Calculated properties

| formula | space group | method | result |
|---|---|---|---|
| VCaCs2F6 | No. 225 | r2SCAN+U | formation energy per atom -3.40 eV/atom |
| CuY2KS4 | No. 63 | GGA-PBE | formation energy per atom -1.69 eV/atom |
| CdNa4As2 | No. 166 | r2SCAN+rVV10 | computed minimum direct band gap 0.99 eV |
| Tl8Sb3S9 | No. 8 | r2SCAN+rVV10 | formation energy per atom -0.36 eV/atom |
| CsTe | No. 71 | r²SCAN | net spin moment 0.00 μB/atom |
| VScN2 | No. 194 | r²SCAN | B_0 272 GPa |
| MnNaF5 | No. 12 | r2SCAN+U | net spin moment 0.00 μB/atom |
| MnScF6 | P4/m | r2SCAN+U | formation energy per atom -3.48 eV/atom |